| crystal | symmetry | case | functional | remark | result |
|---|---|---|---|---|---|
| LaAuAs | I41md | - | PBEsol | - | mean atomic volume 23.3 Å³/atom |
| Cu3TaS2Te2 | Cmm2 | ε_[010] = -1.5%, uniaxial | r2SCAN+SOC | - | theoretical bandgap energy 1.35 eV |
| TiSiC2 | R3m | ε_[0001] = -1%, uniaxial | r2SCAN | - | a-axis length 3.190 angstrom; cell parameter along the c axis 15.87 angstrom; ρ 3.560 g/cm³; average nearest-neighbour interatomic distance 1.924 angstrom; shortest C–X distance (X in the first shell) 1.886 angstrom; maximum first-shell bond length around carbon 2.067 angstrom |
| TlHBr | Immm | - | PBEsol | doubtful | harmonic average of the effective mass of holes over crystal directions 0.529 m₀ |
| LaGaSe2 | P21/m | - | N12 | - | theoretical lowest direct bandgap 1.469 eV |
| La3CoSn | Pm-3m | - | r2SCAN | without LO-TO splitting | ω_max(Γ) 122 cm-1 |
| CuC4N3 | Ima2 | - | HSE06+BSE | - | E_B of the lowest-lying direct exciton 1.331 eV; energy of the first bright exciton 3.287 eV; index of refraction at 589 nm (excitons included) 2.241 |
| TiCo5 | Cmmm | - | PBEsol+DMFT | - | largest screened d-shell local moment in the paramagnetic phase 0.601 μB; max. d-shell μ_inst 1.612 μB; quasiparticle mass renormalization 1.906 |
| SrPbTeO6 | P312 | - | HLE17 | - | theoretical lowest direct bandgap 2.391 eV |
| SnCdZnO3 | P-3m1 | - | SevenNet-l3i5 (machine-learned potential) | - | elastic stiffness coefficient c44 24.69 GPa; Poisson's ratio (Hill) 0.426; polycrystalline P-wave velocity 4.647 km/s; speed of sound (shear waves, polycrystal) 1.670 km/s; Debye temperature from elastic constants 238.5 K |
| LaLuCo2Si2 | Imma | - | PBEsol | doubtful: the cell and its end members may not have kept one structure | ΔH_mix relative to LaCoSi (P4/nmm) and LuCoSi (P4/nmm) 27.67 meV per atom |
| CaGeIn4O8 | R3m | - | r2SCAN | - | minimum optical phonon frequency ω_min at the Γ point (imaginary modes negative) 92.62 cm-1; average high-frequency dielectric constant 4.620; direction-averaged n(0) 2.149 |
| NbCo4Al | F-43m | +1.5% uniaxial strain along [001] | r2SCAN | - | average DOS within approximately ±0.2 eV of the Fermi level 1.176 states/eV per atom; ΔE vs. the undeformed cell 1.812 meV per atom; σ (uniaxial, tension positive) 3.196 GPa |
| NaLiAu2Pb2Te4 | P2 | -1% uniaxial strain along [100] | PET-OMat-S (machine-learned potential) | - | ΔE vs. the undeformed cell 0.249 meV per atom; σ (uniaxial, tension positive) -0.245 GPa |
| RbSnH | P21/m | - | r2SCAN | - | formation energy per atom -0.27 eV/atom |
| CrMo2Os6Si3 | Immm | - | r2SCAN | - | theoretical bandgap energy 0.00 eV |
| Sr2MgNSb | P4/mmm | - | PET-OMAD-S (machine-learned potential) | doubtful: the cell and its end members may not have kept one structure | ΔH_mix relative to Sr3NSb (Pm-3m) and Mg3NSb (Pm-3m) 18.00 meV per atom |
| Ti2Ta4N3 | Cm | - | PBEsol | - | resistivity ρ at 300 K 27.2 μΩ·cm |
| VRu3 | Pmm2 | - | MACE-MPA-0 (machine-learned potential) | without LO-TO splitting | ω_max(Γ) 195 cm-1 |
| Cd2Si2PSbAs2 | C2 | ε_[010] = +2%, uniaxial | mBEEF | - | mean atomic volume 24.7 Å³/atom |
| Ti4Pt4SnSi3 | P-43m | - | PET-OMAD-S (machine-learned potential) | - | formation energy per atom -0.93 eV/atom |
| Ti4RuPd | P4/mmm | - | PET-OMat-S (machine-learned potential) | - | minimum optical phonon frequency ω_min at the Γ point (imaginary modes negative) 100.2 cm-1 |
| MoNi2Ga | P4/mmm | keeping the MoNi2Al lattice | HSE06 | - | average DOS within approximately ±0.2 eV of the Fermi level 0.532 states/eV per atom |
| CaAuMgSi2 | I-4m2 | - | r2SCAN | - | mean atomic volume 19.3 Å³/atom |
| Ca2MgTe3 | Immm | - | r2SCAN | - | maximum zone-centre vibrational frequency of the computational cell 240.0 cm-1 |
| KAuSe2 | P4/mbm | -3% biaxial (100) strain at constant perpendicular cell length | r2SCAN | - | minimum optical phonon frequency ω_min at the Γ point (imaginary modes negative) 25.64 cm-1; average high-frequency dielectric constant 7.254; direction-averaged n(0) 2.693 |
| MgPbSSe | C2/m | - | HSE06 | - | theoretical bandgap energy 1.47 eV |
| Hf2ZrGa3Al6 | Fmmm | (001) in-plane biaxial strain of -0.8% | optB88-vdW | - | average DOS within approximately ±0.4 eV of the Fermi level 0.323 states/eV per atom |
| BaIr2Ni | R-3m | - | HSE06 | - | average DOS within approximately ±0.2 eV of the Fermi level 0.433 states/eV per atom; average Fermi velocity 1.900 10⁵ m/s |
| SnGe | F-43m | +4.5% biaxial strain in the (001) plane | PBEsol | - | c-axis resistivity scaling figure of merit (ρ_0λ) 125.0 10⁻¹⁶ Ω m²; ΔE vs. the undeformed cell 26.40 meV per atom; mean in-plane stress σ_∥ (positive = tensile) 3.092 GPa |
| TlInZnSiTe4 | I222 | ε_[100] = +0.5%, uniaxial | HISS | - | theoretical bandgap energy 0.68 eV |
| InGa2AlAs4 | Amm2 | ε_[100] = -1%, uniaxial | PET-OMat-S (machine-learned potential) | without LO-TO splitting | ω_max(Γ) 336 cm-1 |